## wurtzite AlN with Zn on 6.25% of the cation sites and W on 2.08% of the cation sites, stress-free, one quasi-random Al44Zn3WN48 cell
LDA results
remark: the same calculation in r2SCAN+rVV10 missed its lab check
electromechanical coupling kt²: 8.6 %

## Li5Tl2 in R-3m, DFT-r2SCAN optimised crystal structure
HSE06 results
ballistic conductance per area (across the (0001) plane): 0.584 ×10¹⁵ S/m²
ballistic conductance per area (across the (10-10) plane): 0.592 ×10¹⁵ S/m²
ballistic conductance per area (across the (11-20) plane): 0.578 ×10¹⁵ S/m²
ballistic conductance per area (across the (10-11) plane): 0.595 ×10¹⁵ S/m²

## amorphous In-Zn oxide (In:Zn = 1:1), O atom (bonded to 2 In and 2 Zn; to 2 In and 3 Zn without the defect; 2.45 Å from the defect) at interstitial H (charge -1; as H on metal; nearest metals Zn at 1.7 Å, In at 1.8 Å, Zn at 2.5 Å, In at 2.8 Å and Zn at 3.3 Å)
r2SCAN results
remark: such values missed their lab check; a learned potential made the glass; usually not the lowest form at this charge
quadrupole coupling C_Q of ¹⁷O: -3.44 MHz
field-gradient asymmetry η: 0.36

## BN in F-43m, substitutional tantalum impurity at the boron site, charge q = 0, 2S = 2
HSE06 (partly with r2SCAN force constants) + T-matrix and Boltzmann transport results
remark: the same calculation in r2SCAN missed its lab check; leaves out scattering by the defect's spin or reorientation; the force constants are rough
threshold defect concentration (lowering the lattice thermal conductivity at 300 K by 10%): 2.2e+18 cm⁻³
threshold defect concentration (lowering the lattice thermal conductivity at 300 K by 50%): 4.1e+19 cm⁻³

## amorphous InGaZnO4 (cooled at 270 K/ps), In atom (bonded to 5 O and 1 H; to 6 O without the defect; 2.11 Å from the defect) at an O vacancy holding one H (charge +1; as H on metal; the missing O was bonded to 2 In and 2 Zn; nearest metals Zn at 2.0 Å, Zn at 2.0 Å, In at 2.1 Å, Zn at 3.2 Å and Ga at 3.3 Å)
r2SCAN results
remark: not checked against measurements; a learned potential made the glass; includes a lasting rearrangement of the glass; without the cell's charged background, about 0.2 eV higher per unit of positive charge; with the core hole its sign may differ
initial-state In 1s binding-energy shift (relative to its element's mean in the defect-free film): 0.39 eV
initial-state In 1s binding-energy shift (relative to the same atom without the defect): 0.47 eV

## clean InP(110), reaction Ga(CH3)3(g) → Ga(CH3)2* + CH3* (dissociative adsorption; Ga(CH3)2 goes to the P atom and CH3 to the In atom) at two bonded surface atoms (bare In and bare P), 1.47 nm² cell
transition-state theory on r2SCAN+rVV10 results
remark: this method missed its lab check on barriers
log10 of the rate of crossing the barrier in s⁻¹ (from the gas at 1 Torr, per free site, 700 °C): 4.2
log10 of the rate constant of crossing the barrier in s⁻¹ (from the adsorbed state, 400 °C): 9.5
log10 of the rate constant of crossing the barrier in s⁻¹ (from the adsorbed state, 550 °C): 10.0
log10 of the rate constant of crossing the barrier in s⁻¹ (from the adsorbed state, 700 °C): 10.3

## w-AlN, substitutional gadolinium impurity at the aluminum site
DD-RSH-CAM results
emission width at 300 K (electron capture at charge +1): 0.61 eV

## amorphous Si3N4 with 4.3 NH2 and 4.3 NH per nm², reaction N-H* + Ru(EtCp)(dmpd) → N-Ru(EtCp)* + Hdmpd (Ru(EtCp)(dmpd) = (2,4-dimethylpentadienyl)(ethylcyclopentadienyl)ruthenium) at a full inhibitor layer of acetic acid (bound by AcOH + NH2* → C2H3O2* + NH3; 4.3 per nm²), 1.16 nm² cell, gas at 10 Pa
transition-state theory on HSE06-D3(BJ)//r2SCAN+rVV10 results
remark: not checked against measurements; from a constrained structure, not a true saddle; its edge-sharing tetrahedra may be unusually reactive; one patch of a glass that a learned potential made; the slab has a lower form; with estimated vibrations
Arrhenius activation energy of the reaction from the adsorbed state (250 °C): 3.18 eV
log10 of the rate constant of the reaction from the adsorbed state in s⁻¹ (250 °C): -16.4
log10 of the reverse rate constant in s⁻¹ (250 °C): -0.7
log10 of the reaction probability per collision (250 °C): -26.7

## Re_Mo with an adjacent S vacancy in freestanding single-layer 2H-MoS2
HSE06 results
most stable charge with Fermi level in mid gap: 0.00 e
highest stable charge: 1 e
lowest stable charge: -1 e

## C54-TiSi2, boron interstitial, ground-state configuration along the migration path
PBEsol results
remark: not checked against measurements
lowest principal value of the elastic dipole (positive if it expands the crystal): 0.9 eV
middle principal value of the elastic dipole (positive if it expands the crystal): 5.9 eV
highest principal value of the elastic dipole (positive if it expands the crystal): 6.6 eV

## Hf0.5Zr0.5O2 (Pca2₁) doped with Ti at 9.38% of the cation sublattice, unstressed, one Zr15Hf14Ti3O64 SQS, uniform polarization inversion, polar → tetragonal → reversed polar
r2SCAN+rVV10 results
remark: not checked against measurements
switching barrier: 54.1 meV per formula unit
energy of the reversed state relative to the start, with the dopants left in place: 4.9 meV per formula unit
spontaneous polarization (half the charge switched along c): 51.7 μC/cm²

## Si(111) whose top-layer Si atoms each carry one H, etch step (*Si)SiCl3 + HCl(g) → *SiH + SiCl4(g) (HCl breaking the last Si-Si back bond), A = 1.15 nm² per surface cell
RPBE//r2SCAN+rVV10 results
remark: r2SCAN+rVV10 missed its lab check on barriers
activation barrier (from the adsorbed state): 2.25 eV
transition-state energy (relative to the separated reactants): 2.31 eV
reverse barrier (from the adsorbed products): 3.19 eV
overall barrier (largest rise from any state to a later one, desorption included): 2.31 eV

## antiparallel bilayer of SnS2 on GaS sliding from AbbA BaC to AbbA CbA stacking, site order bottom to top, uppercase = anion, coherently strained layers
HSE06-D3(BJ) on r2SCAN+rVV10 geometries results
remark: not checked against measurements
change in the electrostatic potential step (vacuum above minus below): 8.7 mV
switchable 2D polarization (half the magnitude of the change in the vertical dipole per area): 0.038 pC/m

## wurtzite-type GaN with Sc substituting 41.7% of the cations in c-axis-oriented columns, σ = 0, Ga28Sc20N48 supercell, monodomain
LDA results
remark: not checked against measurements
elastic constant C11: 280 GPa
elastic constant C12: 153 GPa
elastic constant C13: 132 GPa
elastic constant C33: 213 GPa
elastic constant C44: 77 GPa

## gas-phase dissociative ionization e⁻ + BMe2(OH2) → BMe(OH2) + CH3⁺ + 2 e⁻
CCSD(T)//ωB97X-D3(BJ) results
remark: not checked against measurements; a ligand is only loosely held, with no true bond
thermochemical threshold energy at 0 K: 12.88 eV

## gas-phase dissociative ionization e⁻ + Mo(NtBu)2(NH2)2 → Mo(NtBu)(NH2)2⁺ + NtBu + 2 e⁻
PBE0-D3(BJ)//ωB97X-D3(BJ) results
remark: not checked against measurements
thermochemical threshold energy at 0 K: 10.81 eV

## amorphous indium gallium oxide with an atomic In:Ga ratio of 3:1, 108 O atoms, quenched structure 2, no defects
r2SCAN results
remark: not checked against measurements; a learned potential made the glass
mean initial-state O 1s binding-energy shift (of the 20 bonded to 2 In and 1 Ga, relative to the mean of all): -0.20 eV
mean initial-state O 1s binding-energy shift (of the 3 bonded to 2 In and 2 Ga, relative to the mean of all): 0.28 eV
mean initial-state O 1s binding-energy shift (of the 22 bonded to 3 In, relative to the mean of all): -0.23 eV
mean initial-state O 1s binding-energy shift (of the 26 bonded to 3 In and 1 Ga, relative to the mean of all): 0.24 eV
mean initial-state O 1s binding-energy shift (of the 25 bonded to 4 In, relative to the mean of all): 0.02 eV
mean initial-state O 1s binding-energy shift (of the 10 bonded to 1 In and 2 Ga, relative to the mean of all): 0.08 eV

## a free-standing (001) film of 4 cation layers cut from monoclinic (P21/c) Hf0.5Zr0.5O2, Hf and Zr in alternate planes, with 2 × (O replaced by 2 F) on each face per 27 Å² cell
r2SCAN on r2SCAN+rVV10 geometries results
remark: not checked against measurements
surface energy (mean of both faces, relative to the crystal and free HF and H2O at 0 K): -1.10 J/m²
energy relative to the bulk monoclinic (P21/c) phase and free HF and H2O at 0 K: -456.9 meV per cation
energy of the crystal that it was cut from relative to the bulk monoclinic (P21/c) phase: 0.3 meV per cation
energy change from the bare film (per O replaced by 2 F, taking up HF and giving off H2O, negative if favorable): -2.278 eV
magnitude of the difference between its faces' vacuum levels: 0.05 eV

## C2 on Al-terminated gamma-TiAl(110)
optB88-vdW//rev-vdW-DF2 results
remark: the same calculation in rev-vdW-DF2 missed its lab check
formation energy (against CH4(g) and H2(g)): 2.73 eV

## As substituting for one Mo atom at a depth of 4.6 Å in Si-terminated hexagonal MoSi2(10-11)
rev-vdW-DF2 results
remark: this method missed its lab check on pure metals
substitution energy (As taken from gaseous AsH3 minus 3/2 H2, Mo returned to solid Mo): 3.83 eV

## otherwise H-terminated GaN(0001) under +3.0% in-plane strain, reaction CH3* + H* → CH4(g) (recombinative desorption) at two neighbouring top atoms (Ga-CH3 and Ga-H), θ_H = 0.75 ML, cell area 1.11 nm²
HSE06-D3(BJ)//r2SCAN+rVV10 results
remark: not checked against measurements
reaction energy (to the separated products): 2.20 eV
reaction energy (to the adsorbed products, before desorption): 1.86 eV
desorption energy of the gaseous product: 0.33 eV

## amorphous SiO2 with 4.1 OH per nm², Hf atom (in a molecule with no bond to the surface; bonded to O and 11 C) of intact adsorbed Hf(MeCp)2Me(OMe), coverage 0.69 per nm²
PBEsol ΔSCF on r2SCAN+rVV10 geometries results
remark: its lab check passed, but had no case like this; one small patch, and a learned potential made the glass; the surface is metastable, as it has a lower form; its calibration, in a metal, may not carry over; less sure for a transition metal in a compound
core-level Hf 4f7/2 binding energy (from the vacuum level of the adsorbate-free surface, calibrated to one measured line): 21.07 eV

## gas-phase dissociative electron attachment e⁻ + TaO(OMe) → Ta(OMe)⁻ + O
CCSD(T)//ωB97X-D3(BJ) results
remark: not checked against measurements
thermochemical threshold energy at 0 K: 7.87 eV

## amorphous In-Ga-Zn oxide (In:Ga:Zn = 1:3:6), nearest metal to an H on metal at interstitial H (charge -1)
HSE06 on r2SCAN geometries results
remark: such values missed their lab check; a learned potential made the glass; some sites include a lasting rearrangement of the glass; most sites probably have a lower form
size of the quadrupole coupling C_Q of ⁶⁷Zn (mean over 9 sites where that is Zn): 17.8 MHz
size of the quadrupole coupling C_Q of ⁶⁷Zn (lowest of 9 sites where that is Zn): 11.1 MHz
size of the quadrupole coupling C_Q of ⁶⁷Zn (highest of 9 sites where that is Zn): 28.7 MHz
scatter (1σ) of the size of the quadrupole coupling C_Q of ⁶⁷Zn (over 9 sites where that is Zn): 5.4 MHz
size of the quadrupole coupling C_Q of ⁷¹Ga (mean over 7 sites where that is Ga): 20.6 MHz
size of the quadrupole coupling C_Q of ⁷¹Ga (lowest of 7 sites where that is Ga): 13.9 MHz

## zinc- and hafnium-codoped wurtzite Al0.67Sc0.33N, with 8.33% and 8.33% of cation sites occupied, respectively, stress-free, Al24Sc16Hf4Zn4N48 SQS supercell, one configuration, monodomain
r2SCAN results
remark: the same calculation in r2SCAN+rVV10 missed its lab check; uncertain, as one strain is very soft; functionals disagree widely
piezoelectric constant d33: 39.7 pm/V

## NiSi in Pnma, S_i diffusion, in its equilibrium configuration S kicks out a host Ni atom and occupies its site
RPBE on rescaled r2SCAN geometries results
remark: not checked against measurements; the small cell strains the saddle, raising its energy; an unconverged hop may be higher; a lower path may have been missed
migration barrier for diffusion along [010] (without zero-point energy): 1.19 eV
migration barrier for diffusion along [010] (with zero-point energy from r2SCAN): 1.19 eV

## amorphous In-Zn oxide (In:Zn = 5:1), O atom (bonded to 3 In; 2.99 Å from the defect) at interstitial H (charge -1; as H on metal; nearest metals In at 1.9 Å, In at 1.9 Å, Zn at 2.8 Å, Zn at 2.9 Å and In at 3.1 Å)
r2SCAN results
remark: such values missed their lab check; a learned potential made the glass; usually not the lowest form at this charge; includes a lasting rearrangement of the glass
quadrupole coupling C_Q of ¹⁷O: 5.64 MHz
field-gradient asymmetry η: 0.51

## W (110), bare, AlCl3 adsorbed on a full inhibitor layer of (dimethylamino)trimethylsilane (bound by SiMe3(NMe2) → SiC5H14N* + ½ H2; 2.0 per nm²), slab cell with a surface area of 1.48 nm²
transition-state theory on r2SCAN+rVV10 results
remark: not checked against measurements; with estimated vibrations
Arrhenius activation energy of molecular desorption (250 °C): 1.30 eV
log10 of the prefactor of molecular desorption in s⁻¹ (250 °C): 16.7
log10 of the rate constant of molecular desorption in s⁻¹ (150 °C): 1.2
log10 of the rate constant of molecular desorption in s⁻¹ (250 °C): 4.2
log10 of the rate constant of molecular desorption in s⁻¹ (350 °C): 6.2

## the gas-phase dissociative ionization e⁻ + PbOF2 → PbF2⁺ + O + 2 e⁻
r2SCAN-D4//ωB97X-D3(BJ) results
remark: not checked against measurements
thermochemical threshold energy at 0 K: 11.90 eV

## 8-cation-layer α-Ga2O3(01-12) slab (corundum, R-3c) in vacuum, indexing cell 5.0 Å × 5.0 Å × 13.4 Å, HF uptake of 1 per 27 Å² per side
PBEsol on r2SCAN+rVV10 geometries results
remark: not checked against measurements; sensitive to the arrangement of H
magnitude of the difference between its faces' vacuum levels: 0.00 eV

## a-WO3 with 4.1 OH/nm² (W native oxide model), reaction Hf(NMe2)4 → HfC8H24N4(H2)* (in which the surface's O-H bond parts, with what it took from the surface in brackets; Hf(NMe2)4 = tetrakis(dimethylamido)hafnium) at a full inhibitor layer of (dimethylamino)trimethylsilane (bound by SiMe3(NMe2) + H* → SiC3H9* + C2H7N; 2.7 per nm²), 1.46 nm² slab cell, gas phase at 10 Pa
transition-state theory on HSE06-D3(BJ)//r2SCAN+rVV10 results
remark: not checked against measurements; a higher saddle may lie on the way; from a constrained structure, not a true saddle; one patch of a glass that a learned potential made; the product can fall back, so it assumes a further step that takes 1 s; with estimated vibrations
log10 of the net rate per site in s⁻¹, ignoring competing reactions (150 °C): -37.5
log10 of the net rate per site in s⁻¹, ignoring competing reactions (250 °C): -33.9
log10 of the net rate per site in s⁻¹, ignoring competing reactions (350 °C): -31.5

## tetragonal (P42/nmc) ZrO2 co-doped with 9.38 at.% Sc and 9.38 at.% V (cation basis), fully relaxed, single Zr26Sc3V3O64 SQS
r2SCAN+rVV10 results
volume per cation site: 33.44 Å³